DFT results

SrAl2C2 in P-3m1
functional: GGA-PBEsol
elastic stiffness coefficient c13: 48.77 GPa
elastic stiffness coefficient c33: 256.4 GPa
elastic stiffness coefficient c44: 100.5 GPa
Poisson's ratio (Voigt–Reuss–Hill average): 0.165
longitudinal acoustic velocity (polycrystalline average): 8.134 km s⁻¹
S-wave velocity of the polycrystalline material: 5.153 km s⁻¹

Fe4CoNiB4 in C2/m
functional: DFT-LDA
electronic DOS in a window of about ±0.4 eV centered on the Fermi energy: 1.028 states/eV per atom
spin polarization around the Fermi energy: -46.20 %
max. atomic spin moment m_s: 1.434 Bohr magnetons

AlGa3Se4 in C2
functional: DD-r2SCANH
theoretical lowest direct band-gap energy E_dir: 2.018 eV

Ti6BAs2 in P-62m, on the lattice of Ti6BP2
functional: r²SCAN
remark: doubtful
ρ_ph(300 K) in the ab plane: 83.10 μΩ cm
phonon-limited resistivity along the c axis at 300 K: 14.43 μΩ cm
λ_e-ph: 0.139
electron MFP at 300 K: 10.22 nm

NbWSe4 in P2/m
functional: GGA-PBEsol
remark: doubtful: it includes the strain energy of another functional's geometry
formation energy from the elements: -0.54 eV atom⁻¹

Fe2CoNiPd4P4 in I-42m, +2.25% shear strain between [100] and [001]
functional: GGA-PBEsol
lowest q = 0 optical phonon frequency ν_opt (minus sign if imaginary): 66.82 1/cm

BaLaAgS3 in Cmcm, -3% uniaxial strain along [001]
functional: HSE
theoretical VBM–CBM gap: 2.71 eV

KAgRbIrH6 in F-43m
functional: HSE
mean atomic volume: 13.9 A^3/atom

CsPSSe2 in Immm, +0.8% uniaxial strain along [100]
functional: PET-OMAD-S (machine-learned potential)
E_strain: 0.184 meV/atom
σ_uniaxial (tensile > 0): 0.218 GPa

CdPb2S3 in Immm, +0.8% biaxial strain in the (001) plane
functional: v2-sregTM
theoretical lowest direct band-gap energy E_dir: 1.371 eV

TiSiC2 in P-4m2, at 5 GPa
functional: DFT-LDA
mean atomic volume: 11.1 A^3/atom

Sc2RuFe in P4/mmm
functional: HSE
remark: doubtful
mean atomic volume: 17.2 A^3/atom